Computed values

Formula; Symmetry; Theory; Result
BaGeC; Cmcm, No. 63; DFT-r2SCAN; formation enthalpy -0.50 eV atom⁻¹
ZrNi8InGa6; P4/mmm; r²SCAN+rVV10; incompressibility 171 GPa
ZnBeSi2N4; I-4, No. 82; DD-r²SCANH with spin-orbit coupling; DD-r2SCANH minimum direct gap minus fundamental gap 0.17 eV
Ge2TeSe3; Cmm2; r²SCAN+rVV10; "mass density 5.08 g/cc; E_compound − E_competing phases 62 meV per atom; cohesive energy of the solid 3.30 eV atom⁻¹"